Calculated properties

first transition state in the aqueous cleavage of the Si-Sb bond of SiH2(OH)-SbH2 (a cluster model of antimony-doped silicon) by HF with H3O⁺, 3 further explicit waters, etchant at 1 mol/L, its parts already together, associative path; at this point: Si-F forms and H transfer by ωB97M-V/SMD//B3LYP-D4 → Si-Sb Wiberg bond order (bond to the leaving group) 0.98, intrinsic atomic orbital charge on the central Si 0.88 e, intrinsic atomic orbital charge on the leaving Sb 0.18 e, Si-F Wiberg bond order (forming bond) 0.20
first transition state in the aqueous cleavage of the Si-Sb bond of SiF3-SbH2 (a cluster model of antimony-doped silicon) by HF2⁻, 3 further explicit waters, etchant at 1 mol/L, associative path; at this point: Si-F forms by ωB97M-V/SMD//B3LYP-D4 → Si-Sb Wiberg bond order (bond to the leaving group) 0.96, intrinsic atomic orbital charge on the central Si 1.61 e, intrinsic atomic orbital charge on the leaving Sb 0.24 e, Si-F Wiberg bond order (forming bond) 0.17
first intermediate in the aqueous cleavage of the Si-Sb bond of Si(OH)3-SbH2 (a cluster model of antimony-doped silicon) by F⁻, 3 further explicit waters, etchant at 1 mol/L, associative path; at this point: adduct by ωB97M-V/SMD//B3LYP-D4 → Si-Sb Wiberg bond order (bond to the leaving group) 0.49, intrinsic atomic orbital charge on the central Si 1.77 e, intrinsic atomic orbital charge on the leaving Sb -0.30 e, Si-F Wiberg bond order (new bond) 0.51